Calculated properties

orthorhombic Mg₃SiO₄F₂ (Pnma, #62) by r2SCAN → mass per unit volume 3.21 g cm⁻³, decomposition energy ΔE_d (compound minus competing phases) -5 meV/atom, cohesive energy (E_coh) 5.61 eV/atom [measured: density = 3.194 g/cm³ (norbergite, 298 K, X-ray diffraction)]
SrB4O7 (Fmm2) by r2SCAN → mass per unit volume 4.05 g cm⁻³, decomposition energy ΔE_d (compound minus competing phases) 70 meV/atom, cohesive energy (E_coh) 6.62 eV/atom [measured: SrB4O7 (orthorhombic, Pmn21): density = 4.01 g/cm³ (single crystal)]
tetragonal Sr₃MnFeO₇ (strontium manganese iron oxide) (I4mm, #107) by r2SCAN → mass per unit volume 5.52 g cm⁻³, decomposition energy ΔE_d (compound minus competing phases) 12 meV/atom, cohesive energy (E_coh) 5.32 eV/atom, electronic DOS g(E_F) 0.09 per eV per atom
tetragonal Ta₄WGe₃ (tantalum tungsten germanide) (I4/mcm, #140) by r2SCAN → mass per unit volume 14.40 g cm⁻³, decomposition energy ΔE_d (compound minus competing phases) 38 meV/atom, cohesive energy (E_coh) 6.73 eV/atom, electronic DOS g(E_F) 0.47 per eV per atom
(P3N3Br2Cl4)(Br2) (Cm) by r²SCAN+D4 → mass per unit volume 2.75 g cm⁻³, decomposition energy ΔE_d (compound minus competing phases) 51 meV/atom
tetragonal NaAuO (sodium gold oxide) (I4/mmm, #139) by r2SCAN → mass per unit volume 7.75 g cm⁻³, decomposition energy ΔE_d (compound minus competing phases) 3 meV/atom, cohesive energy (E_coh) 3.38 eV/atom
hexagonal TaBe₃B₂ (tantalum beryllium boride) (P6/mmm, #191) by PBE → mass per unit volume 7.45 g cm⁻³, decomposition energy ΔE_d (compound minus competing phases) 219 meV/atom, cohesive energy (E_coh) 5.43 eV/atom, electronic DOS g(E_F) 0.32 per eV per atom
trigonal Cs₂Ba₂V₃F₁₂ (cesium barium vanadium fluoride) (P3̄m1, #164) by r²SCAN+U → mass per unit volume 5.09 g cm⁻³
orthorhombic PtTe₂ (platinum telluride) (Pbca, #61) by r²SCAN+rVV10 → mass per unit volume 8.92 g cm⁻³, decomposition energy ΔE_d (compound minus competing phases) 158 meV/atom, cohesive energy (E_coh) 3.98 eV/atom [measured: PtTe2 (CdI2 type, P-3m1): density = 9.8 g/cm³ (single crystal, slightly Pt-deficient, trace S, hydrostatic weighing)]
α-VNaO₃ by r2SCAN → mass per unit volume 2.92 g cm⁻³, decomposition energy ΔE_d (compound minus competing phases) -63 meV/atom, cohesive energy (E_coh) 5.36 eV/atom [measured: density = 2.91 g/cm³ (α, monoclinic, single crystal, directly measured)]
rhombohedral RbSbO₃ (R3̄, #148) by r²SCAN+rVV10 → mass per unit volume 5.19 g cm⁻³, cohesive energy (E_coh) 4.23 eV/atom
hexagonal intermetallic Li₃Al (P6₃/mmc, #194) by PBE → mass per unit volume 1.16 g cm⁻³, decomposition energy ΔE_d (compound minus competing phases) 68 meV/atom, cohesive energy (E_coh) 2.13 eV/atom, electronic DOS g(E_F) 0.47 per eV per atom
TlGaTe2 (I4/mcm) by r²SCAN+rVV10 → mass per unit volume 7.18 g cm⁻³, decomposition energy ΔE_d (compound minus competing phases) -75 meV/atom, cohesive energy (E_coh) 3.04 eV/atom
Tl3BiTe3 (R3c) by r²SCAN+rVV10 → mass per unit volume 8.44 g cm⁻³, cohesive energy (E_coh) 2.78 eV/atom
trigonal intermetallic Zr₆RuSn₂ (P3̄m1, #164) by r2SCAN → mass per unit volume 7.46 g cm⁻³, decomposition energy ΔE_d (compound minus competing phases) 276 meV/atom, cohesive energy (E_coh) 5.48 eV/atom, electronic DOS g(E_F) 1.06 per eV per atom
orthorhombic NiIrB (nickel iridium boride) (Fdd2, #43) by r2SCAN → mass per unit volume 13.02 g cm⁻³, cohesive energy (E_coh) 6.21 eV/atom, electronic DOS g(E_F) 0.57 per eV per atom
rhombohedral Ac₂Ba₃Sb₂Se₃ (R3m, #160) by r²SCAN+rVV10 → mass per unit volume 5.97 g cm⁻³, decomposition energy ΔE_d (compound minus competing phases) 45 meV/atom, cohesive energy (E_coh) 4.80 eV/atom
OsPS (P21/c) by r²SCAN+rVV10 → mass per unit volume 9.19 g cm⁻³, decomposition energy ΔE_d (compound minus competing phases) -83 meV/atom, cohesive energy (E_coh) 5.72 eV/atom [measured: density = 9.24 g/cm³ (arsenopyrite type, 298 K, X-ray density)]
Fe2HfN3 (R3m) by r2SCAN → mass per unit volume 7.92 g cm⁻³, decomposition energy ΔE_d (compound minus competing phases) 75 meV/atom, cohesive energy (E_coh) 5.74 eV/atom
tetragonal intermetallic Cr₂CuAu (P4/mmm, #123) by PBE → mass per unit volume 10.56 g cm⁻³, cohesive energy (E_coh) 3.60 eV/atom, electronic DOS g(E_F) 0.18 per eV per atom
tetragonal RbZn₄P₃ (rubidium zinc phosphide) (P4/mmm, #123) by r2SCAN → mass per unit volume 4.43 g cm⁻³, decomposition energy ΔE_d (compound minus competing phases) -19 meV/atom, cohesive energy (E_coh) 2.50 eV/atom
cubic intermetallic Ru₃Sn (Pm3̄n, #223) by r2SCAN → mass per unit volume 11.13 g cm⁻³, decomposition energy ΔE_d (compound minus competing phases) 447 meV/atom, cohesive energy (E_coh) 5.15 eV/atom, electronic DOS g(E_F) 0.89 per eV per atom
cubic intermetallic Fe₃Pt (Pm3̄n, #223), no spin by PBE → mass per unit volume 12.60 g cm⁻³, cohesive energy (E_coh) 4.73 eV/atom, electronic DOS g(E_F) 2.52 per eV per atom
trigonal K₃As₅O₉ (P31m, #157) by r2SCAN → mass per unit volume 3.14 g cm⁻³, decomposition energy ΔE_d (compound minus competing phases) 33 meV/atom, cohesive energy (E_coh) 4.01 eV/atom